First-principles data

unpassivated InAs(110) surface, reaction H2S → SH* + H* (dissociative adsorption), lateral cell area of 1.57 nm²; transition-state theory on HSE06-D3(BJ)//r2SCAN+rVV10 (remark: r2SCAN+rVV10 missed its lab check on barriers); log10 r (r in s⁻¹ per free site), from the gas phase at 1 Torr and 200 °C 0.4; log10 r (r in s⁻¹ per free site), from the gas phase at 1 Torr and 300 °C 0.7; log10 r (r in s⁻¹ per free site), from the gas phase at 1 Torr and 400 °C 0.9; base-10 logarithm of the rate constant (s⁻¹) at 100 °C, with the adsorbed state as the initial state -0.6; base-10 logarithm of the rate constant (s⁻¹) at 200 °C, with the adsorbed state as the initial state 2.1; base-10 logarithm of the rate constant (s⁻¹) at 300 °C, with the adsorbed state as the initial state 3.9
otherwise clean GaAs(001)-c(4×4)α, reaction H2(g) + CH3* → H* + CH4(g) (exchange with a surface group; the molecule's H atom bonds to the surface group's C atom, and the rest of the molecule stays on the surface) at a surface Ga atom, a neighbouring As bears H, the dimer is the middle one of its block, 1.28 nm² cell; transition-state theory on rev-vdW-DF2//r2SCAN+rVV10 (remark: not checked against measurements); log10 r (r in s⁻¹ per free site), from the gas phase at 1 Torr and 400 °C -8.7